HgBF4 (C2/m)
functional: r2SCAN+rVV10
m*_DOS (electrons): 0.94 m₀
effective density of states in the conduction band at 300 K: 2.3e+19 per cm³
gap to the next-higher conduction band: 4.40 eV
hole effective mass mp*: 6.8 m₀
hole DOS effective mass: 15 m₀
300 K effective density of valence-band states NV: 1.5e+21 per cm³